Computed values

Sc5InN6 [C2/m], +1% biaxial strain parallel to (001) by PET-MAD-S 1.6+D3(BJ) (machine-learned potential) -> energy relative to the unstrained structure 2.925 meV per atom, average in-plane stress (σ_xx + σ_yy)/2 (tensile > 0) 4.014 GPa